Calculated properties

Mg2CdZnO4 [Pm] / GGA-PBE / orientationally averaged effective hole mass (harmonic average) 0.848 m_0
ordered Ba0.5Sr0.5InAs [Pm] / MACE-MPA-0 (machine-learned potential) (remark: without LO-TO splitting) / highest-frequency Γ mode without LO–TO splitting 153 cm^-1